formula, symmetry, functional, remark, result
CuTa3O8, P-62m, r2SCANh, -, "calculated smallest direct band-gap energy E_g,dir 2.13 eV; calculated E_g (with SOC) 1.92 eV; mass per unit volume 9.18 g/cm³; energy above the convex hull of competing phases 78 meV atom⁻¹"
BeW3O7 (beryllium tungsten oxide), "P63, no. 173", r2SCANh, -, "calculated smallest direct band-gap energy E_g,dir 1.58 eV; calculated E_g (with SOC) 1.44 eV; mass per unit volume 9.97 g/cm³"
ZnZr2WO8 (zinc zirconium tungsten oxide), "P-1, no. 2", hybrid DFT (HSE06), -, "calculated smallest direct band-gap energy E_g,dir 4.35 eV"
SrTa2Si4O14, "Pc, no. 7", hybrid DFT (HSE06), -, "calculated smallest direct band-gap energy E_g,dir 5.73 eV"
NdOF, "P-62m, no. 189", hybrid DFT (HSE06), 4f levels left out, "calculated smallest direct band-gap energy E_g,dir 4.06 eV; calculated E_g (with SOC) 4.05 eV"
ordered ZrSe2.5S0.5, "Pm, no. 6", r2SCAN+rVV10, -, "calculated smallest direct band-gap energy E_g,dir 0.78 eV"
Na2MgGeTe4, "I-4, no. 82", r2SCAN+rVV10, -, "calculated smallest direct band-gap energy E_g,dir 1.44 eV"
CaGa2Si2As2, R-3m, hybrid DFT (HSE06), -, "calculated smallest direct band-gap energy E_g,dir 1.18 eV"
BaLu2PdO5 (barium lutetium palladium oxide), "Pnma, no. 62", hybrid DFT (HSE06), -, "calculated smallest direct band-gap energy E_g,dir 3.40 eV"
Tl2Ti2O7 (thallium titanium oxide), "P21, no. 4", DFT (r2SCAN), -, "calculated smallest direct band-gap energy E_g,dir 1.65 eV"
Y2Sc2Te2Se3S2, "P-1, no. 2", r2SCANh, -, "calculated smallest direct band-gap energy E_g,dir 0.66 eV; mass per unit volume 4.77 g/cm³; energy above the convex hull of competing phases 81 meV atom⁻¹"
Ca2OCl2, Ibam, hybrid DFT (HSE06), -, "calculated smallest direct band-gap energy E_g,dir 5.72 eV"
Hg2WO4, C2/c, hybrid DFT (HSE06), -, "calculated smallest direct band-gap energy E_g,dir 3.13 eV; calculated E_g (with SOC) 2.98 eV; mass per unit volume 9.17 g/cm³; energy above the convex hull of competing phases -30 meV atom⁻¹"
LiCuAl7O14H5, R3m, hybrid DFT (HSE06), -, "calculated smallest direct band-gap energy E_g,dir 4.17 eV"
Ca2HgSb2 (calcium mercury antimonide), "Cmc21, no. 36", hybrid DFT (HSE06), -, "calculated smallest direct band-gap energy E_g,dir 0.56 eV"
AlRe3O12, R3, r2SCANh, -, "calculated smallest direct band-gap energy E_g,dir 5.50 eV; mass per unit volume 4.68 g/cm³; energy above the convex hull of competing phases 8 meV atom⁻¹"